[optB88-vdW on rev-vdW-DF2 geometries] bare wurtzite ZnO(10-10), ordered monolayer of the carboxylic acid C12H22O2 (R-COOH → RCOO* + H*, R = undec-10-enyl, H* on a surface anion), 4.47 molecules per nm², 3 per cell (remark: this kind of calculation missed its lab check; such changes were mostly too negative): surface-dipole contribution to the work function change on coating (vacuum-level step, no band bending) = -0.33 eV
[rev-vdW-DF2] pristine Ni(111), ordered monolayer of the alkyne C10H18 (R-C≡CH → RCC* + ½ H2, R = octyl), surface density 5.5 molecules per nm², 2 in each cell (remark: this kind of calculation missed its lab check; such changes were mostly too negative): coating-induced work function change = -1.53 eV